Calculated properties

Q: What does SOGGA11 give for CaF6Fe [R-3, no. 148] (remark: doubtful)?
A: The atomic volume is 17 Å3/atom.

Q: What does vdW-DF3-opt2 give for Be4HgSe4Te [Imm2, no. 44]?
A: The atomic volume is 20 Å3/atom.

Task: estimate the DFT (PBEsol) result for ordered Ba2Zn2Si0.5Ge0.5Pb [Imm2, no. 44].
Answer: atomic volume 29 Å3/atom

Q: What does r2SCAN+D3(BJ) give for BeS4Zn3 [P-43m, no. 215]?
A: The atomic volume is 18 Å3/atom.